Simulation summary

Formula & Symmetry & Case & Theory & Remark & Substitutional energy [eV] \\
\hline
α-Sn & Fd-3m & substitutional boron, substitution level 1/32 & DFT-r2SCAN & doubtful & 1.5 \\